{"formula": "uncovered HfN(100) substrate", "case": "recoil ejection of N from the surface, kick along the outward normal to the N atom, which has 5 N-Hf bonds to the surface and is outermost, 0.82 nm² cell at 0 K, one trajectory after a recoil of 9.171 eV", "xc": "r2SCAN molecular dynamics", "kinetic energy of the N along the normal (at 4.86 fs) [eV]": 8.43, "kinetic energy of the N along the normal (at 10.07 fs) [eV]": 6.80, "kinetic energy of the N along the normal (at 14.99 fs) [eV]": 5.04, "kinetic energy of the N along the normal (at 22.26 fs) [eV]": 2.75, "kinetic energy of the N along the normal (at 32.68 fs) [eV]": 1.23, "kinetic energy of the N along the normal (at 45.15 fs) [eV]": 0.66}